DFT results

Task: estimate the HSE06 ΔSCF result for a Si atom (bonded to 4 O at 1.61 to 1.63 Å; 4.9 Å from the defect's centre; 5.0 Å into the amorphous SiO2 from the interface) at a Si dangling bond (backed by three O) (charge 0; spin moment 1 μB; 4.3 Å into the amorphous SiO2 from the interface) in a stack of SiO2/Si(110) stack (remark: atoms' shifts narrowly missed their lab check; one small model of the interface; the mean of any spin-split line; the frozen core made Si's shifts 12% too large in test molecules; includes this model's interface dipole).
Answer: Si 2p XPS chemical shift from the mean binding energy inside the defect-free silicon 3.96 eV